Calculated properties

## bare cubic TaN(100), distorted, C atom (bonded to 3 H and O) of intact adsorbed SiMe3(OMe), coverage 0.65 per nm²
RPBE ΔSCF on r2SCAN+rVV10 geometries results
remark: its lab check passed, but had no case like this; the thin slab distorts; the surface is metastable, as it has a lower form; the slab is probably too thin, so it may be 0.4 eV off; at best metastable, as a reacted form is lower
binding energy of the C 1s photoemission line (zero at the Fermi level, calibrated using one measured line): 287.44 eV

## freestanding Hf0.5Zr0.5O2 membrane with (010) faces and 8 cation layers, derived from the polar oIII polymorph (Pca2_1), P ∥ c, alternating Hf/Zr planes, 2 H2O(ads)/27 Å² on each face
HSE06 on r2SCAN+rVV10 geometries results
remark: not checked against measurements; sensitive to the arrangement of H; the k-mesh can miss a band edge
χ (mean of both faces): 2.29 eV

## adatom of Ni on free-standing puckered monolayer GeSe
dielectric-dependent range-separated hybrid r2SCAN results
remark: the same atoms are lower as another defect; such values missed their lab check
(+/0) CTL above the VBM: 0.62 eV
(+/0) CTL below the CBM: 2.03 eV
Fermi-level position of the +1/0 charge-state transition, with the vacuum level as zero: -4.89 eV
(0/-) CTL above the VBM: 1.57 eV
(0/-) CTL below the CBM: 1.09 eV
Fermi-level position of the 0/-1 charge-state transition, with the vacuum level as zero: -3.95 eV

## NbSi2 (space group P6222), zinc impurity atoms dissolved, rich limits from the elemental reference phases or the onset of spontaneous vacancy formation, neglecting secondary compound phases
PBEsol on r2SCAN geometries results
remark: not checked against measurements
equilibrium interstitial diffusion activation energy Q in the Nb-rich limit, measured from its lowest-energy site: 4.06 eV
equilibrium interstitial diffusion activation energy Q in the Si-rich limit, measured from its lowest-energy site: 3.07 eV

## INT-2 in the H2O2-driven aqueous oxidation of the Ga-P bond of Ga(OH)2(H2O)-PH2 representing GaP, 1 further explicit water, etchant at 1 mol/L, multistep oxidation; at this point: with the bond whole and a new group other than water on the metal
ωB97M-V/SMD//B3LYP-D4 results
WBI of the Ga–P bond to the leaving group: 0.45
intrinsic atomic orbital (IAO) charge on the Ga center: 1.21 e
net atomic charge of the leaving P from IAO population analysis: 0.23 e

## As vacancy with added O near the Al2O3/As-terminated In0.5Ga0.5As(001) interface, 1.1 Å deep in In0.5Ga0.5As, interface 1, top As-terminated In0.5Ga0.5As(001)/Al2O3 interface
TASK results
remark: one site in one model; shallow levels aren't counted; includes a wider rearrangement of the stack
lowest-energy charge state with the Fermi level at the In0.5Ga0.5As valence band edge: 1 e
q(E_F = E_CBM), In0.5Ga0.5As: -1 e

## α-cristobalite SiO2(101) with 4.9 F per nm², then modified (O replaced by 2 F: 0.6 per nm²), recoil ejection of Si from the surface, kick along the outward normal to the Si atom and not to its ligands, which has 2 Si-O and 2 Si-F bonds to the surface or its ligands and lies 1.00 Å below the highest atom, 1.63 nm² cell at 0 K
r2SCAN molecular dynamics results
remark: not checked against measurements; it passes close to another atom; from the kinematics of one elastic head-on hit from behind, so not a sputtering threshold
binary-collision lower limit on the He ion energy needed for the threshold recoil: 45.2 eV
binary-collision lower limit on the Ne ion energy needed for the threshold recoil: 20.3 eV
binary-collision lower limit on the Ar ion energy needed for the threshold recoil: 20.4 eV
binary-collision lower limit on the Kr ion energy needed for the threshold recoil: 26.3 eV
binary-collision lower limit on the Xe ion energy needed for the threshold recoil: 34.0 eV
minimum electron kinetic energy needed to reach the recoil threshold: 210 keV

## non-crystalline Ga-Zn oxide of metal composition Ga:Zn = 1:5, O atom (neighbours Zn at 1.82 Å (which has 3 O), Zn at 1.94 Å (4 O), Zn at 1.94 Å (4 O); 3.07 Å from the defect) at an O vacancy with one H 2.4 Å away (charge 0; as H on metal; the missing O was bonded to 1 Ga and 3 Zn; the metals nearest to the vacant site are Ga at 1.7 Å, Zn at 2.1 Å, Zn at 2.1 Å, Zn at 2.5 Å and Ga at 3.2 Å)
HSE06 on r2SCAN geometries results
remark: a learned potential made the glass; this form is never the stable one in HSE06
integrated s spin density within the atom's PAW sphere: 0.004 electrons
p contribution to the atom's net spin in its projector augmented-wave (PAW) sphere: 0.045 electrons

## a bilayer of SnSSe (Se-Sn-S from the bottom) on ZrS2 in AbC CaB stacking, sites lettered from the bottom, anions in capitals, strained to a common lattice
rev-vdW-DF2 results
remark: not checked against measurements
change in electrostatic potential from the bottom vacuum to the top vacuum: -173.4 mV

## amorphous In-Ga-Zn oxide (In:Ga:Zn = 10:1:1), Zn atom (bonded to 4 O; to 5 O without the defect; 2.41 Å from the defect) at an O vacancy with one H 2.1 Å away (charge -1; as H on metal; the missing O was bonded to 3 In and 1 Zn; the metals nearest to the vacant site are In at 1.6 Å, In at 1.8 Å, Zn at 2.4 Å, In at 2.8 Å and In at 3.5 Å)
LAK on r2SCAN geometries results
remark: such values missed their lab check; a learned potential made the glass; it may ionize in a larger cell; metals trap two of the electrons, and in HSE06 such forms are almost never as stable as charge +1
nuclear quadrupole coupling constant C_Q of ⁶⁷Zn: 25.2 MHz

## Zr2Al2O7 (amorphous), one Ne atom, deepest energy well in a single cell, centered 2.04 Å from the closest atom of the undisturbed matrix, with a closest contact of 2.46 Å between Ne and O
r2SCAN+rVV10 results
remark: not checked against measurements; a learned potential made the glass; bonds of the glass change
incorporation energy relative to the isolated gas species (negative if bound): 0.86 eV
ZPE term in the dissolution energy: 0.04 eV

## gaseous HfCp2(OH)2, name: bis(cyclopentadienyl)dihydroxohafnium
binary-encounter-Bethe (BEB) theory on G0W0 levels//ωB97X-D3(BJ) results
remark: not checked against measurements
total electron ionization cross section at 70 eV: 32.8 Å²
total electron ionization cross section at 100 eV: 32.0 Å²
total electron ionization cross section at 200 eV: 25.5 Å²
total electron ionization cross section at 500 eV: 15.1 Å²
total electron ionization cross section at 1000 eV: 9.15 Å²

## HfO2 (Pca2₁) doped with Ce at 12.5% of the cation sublattice, uniform switching through the tetragonal structure, (111) film, ε_biax = -2%, one quasirandom Hf28Ce4O64 cell
HSE06 on r2SCAN+rVV10 geometries results
remark: not checked against measurements; the tetragonal structure is distorted
polarization reversal barrier: 38.7 meV per formula unit

## SiH(NMe2)3 adsorbed on W(110), with half a layer of O in threefold hollows (2×1), coverage 0.88 per nm², intact
vdW-DF2 results
remark: not checked against measurements; at best metastable, as a reacted form is lower in r2SCAN+rVV10
ΔE_ads (negative means binding): -0.25 eV

## single Si vacancy in the near-interface region of Si2N2O on (001)-oriented Si, at a depth of 2.3 Å in the Si from interface 1, site bound to 4 Si, Fermi energy at the Si valence band edge, Si as reference state
HSE06 hybrid DFT results
remark: one site in one model; includes a wider rearrangement of the stack; not converged with the cell's size; not checked against measurements
ΔE_f, charge state +2: 2.27 eV

## adsorbed CH3 on CoSi(100) (mixed Co/Si termination, Cl precoverage 8.5 nm⁻²), cell cross-section 1.17 nm^2
rev-vdW-DF2 results
remark: the surface itself rearranges
adsorbate net charge from Bader charge analysis: -0.57 e
work-function difference between the surface with and without the adsorbate: 0.02 eV
highest harmonic vibrational frequency of the adsorbate: 3074 1/cm

## zinc-blende GaAs (space group F-43m), W at an interstitial site (W_i), charge +3, spin 3/2, about Td symmetry, nucleus: As with 4 Ga at 2.51 to 2.53 Å and 1 W at 2.81 Å, 2.81 Å from the atom with the most spin, mean of 6 alike
HSE06 hybrid DFT results
⁷⁵As nuclear quadrupole coupling constant: -49.0 MHz
EFG asymmetry parameter η: 0.84
Voronoi atomic spin population ρ: 0.077 electrons
PAW-sphere s spin population of the atom: 0.001 electrons
l = 1 component of the spin population in the atom's PAW sphere: 0.027 electrons
N_d↑ − N_d↓ in the atom's PAW sphere: 0.002 electrons

## substrate-free GeO2 film (tetragonal rutile, P42/mnm) with (110) orientation and 6 layers of cations, 2×1 supercell, non-passivated, 2 Sc_Ge and 1 V_O in each 36 Å² cell, dopants placed in the interior (middle) layers
one-shot HSE06 on r2SCAN+rVV10 orbitals and geometries results
remark: not checked against measurements; the k-mesh can miss a band edge
ionization potential (IP) at the face with the higher vacuum level: 9.01 eV
depth of the valence band maximum below the lower of the two surface vacuum levels: 8.30 eV
higher-vacuum-level-side electron affinity: 6.50 eV
E_vac − E_CBM on the side where the vacuum level is lower: 5.79 eV
theoretical energy band gap (counting any surface states): 2.51 eV

## hydroxylated wz-ZnO(0001) (5.6 μ-OH nm⁻²), C atom (bonded to 2 H, C and Zn, and to Zn of the surface) of intact adsorbed ZnEt2, adsorption density 0.92 nm⁻²
r2SCAN+rVV10 results
remark: the slab has an unscreened polarization field; at best metastable, as a reacted form is lower; a bond of the surface opens
carbon–hydrogen bond length: 1.10 Å
bonded C–C distance: 1.53 Å
carbon–zinc bond length: 2.09 Å
C–Zn bond length to the surface: 2.25 Å
height h above the top non-H atom of the adsorbate-free slab: 1.0 Å

## non-crystalline In-Zn oxide of metal composition In:Zn = 2:1, O atom (bonded to 2 In and 1 Zn; 3.56 Å from the defect) at interstitial H (charge +1; as a hydroxyl; nearest metals In at 2.6 Å, In at 2.7 Å, In at 2.7 Å, Zn at 2.8 Å and In at 2.9 Å)
HSE06 on r2SCAN geometries results
remark: such values missed their lab check; a learned potential made the glass; includes a lasting rearrangement of the glass
electric quadrupole coupling constant C_Q of the O-17 nucleus: 4.42 MHz

## β-Si3N4(0001) with 6.0 Cl and 6.0 NH per nm², etch step (*N)2(*NH)SiCl + HF(g) + NH3(g) → (*N)2SiClF + *NH2 + NH3(g) (HF breaking the Si-N back bond (to *NH), with NH3 as the proton's relay), 1.50 nm² cell
HSE06-D3(BJ)//r2SCAN+rVV10 with a CCSD(T) cluster correction results
remark: r2SCAN+rVV10 missed its lab check on barriers; other bonds change too; the path runs on past a lower adduct; the saddle may be that of another motion
barrier from an intermediate, ΔE_a: 2.63 eV
energy of the transition state with respect to the infinitely separated reactants: 1.33 eV
reverse activation barrier measured from an intermediate state: 1.56 eV
overall reaction barrier, taken as the greatest climb from any state to a later one on the energy profile including desorption: 2.80 eV

## interstitial H near the a-Al2O3/a-SiO2 interface, site in a-Al2O3 at 2.6 Å from interface no. 1, bound to 1 O in the +1 state and to 2 Al in the -1 state
HSE06 hybrid DFT results
remark: one site in one model; the H stays a proton, with its electrons on the stack's own atoms; this method missed its lab check
A_iso(27Al) of the atom with the highest spin population, q = 0: 1129.1 MHz

## reaction Pt(CO)* → Pt* + CO* on Si-terminated PtSi(011) (axes b < a < c) precovered with 12.7 Pt per nm², cell cross-section 1.58 nm^2
rev-vdW-DF2 results
remark: this method missed its lab check on clean surfaces' barriers; the layer has a lower arrangement that the search missed; the barrier may be too high, as the path starts above the reactants' lowest state; the surface itself rearranges; counts from the reactant's rearranged layer; the top may be too high, as its layer is in a higher form than the reactant's; the layer is metastable
change in apparent activation energy relative to the clean surface, both measured from the gas phase: -0.84 eV

## gaseous Mn(EtCp), name: (ethylcyclopentadienyl)manganese
binary-encounter-Bethe (BEB) theory on G0W0 levels//ωB97X-D3(BJ) results
remark: not checked against measurements
maximum of the total ionization cross section σ_ion(E) for electron collisions: 21.7 Å²
incident electron energy at maximum ionization cross section: 72 eV